Computed values

GeSi2O6 (C2), -3% [100] uniaxial strain / PBE / energy relative to the unstrained cell: 2.698 meV/atom / uniaxial stress, positive in tension: -1.933 GPa
Sn2GeSiO8 (Cmmm), -3% [010] uniaxial strain / rigid-ion Morse (force field) / energy relative to the unstrained cell: 15.12 meV/atom / uniaxial stress, positive in tension: -16.25 GPa